Computed values

Q: What does RPBE on rescaled PBEsol geometries give for the cobalt (221) surface (No. 225) (stepped surface with (111) terraces, unreconstructed) (remark: not checked against measurements)?
A: The work function φ is 4.41 eV.
In experiments on Co (fcc, Fm-3m), the work function is 5 eV.